Task: estimate the DFT-r2SCAN result for an O atom (bonded to 2 In and 1 Zn; 3.34 Å from the defect) at an O vacancy (charge 0; the missing O was bonded to 2 In and 2 Zn; nearest metals In at 1.4 Å, Zn at 1.8 Å, In at 2.4 Å, Zn at 2.8 Å and In at 3.8 Å) in glassy InGaZnO₄ (remark: not checked against measurements; a learned potential made the glass; with the core hole its sign may differ).
Answer: initial-state contribution to the O 1s binding energy shift from the average over O atoms in the defect-free film -0.29 eV and initial-state contribution to the O 1s binding energy shift, referenced to the same atom with no defect present 0.21 eV